Calculated properties

## GeHfO4 (space group Cmmm)
DFT-PBEsol results
bulk modulus: 228 GPa
lab value: GeHfO4 (I41/a): bulk modulus = 242 GPa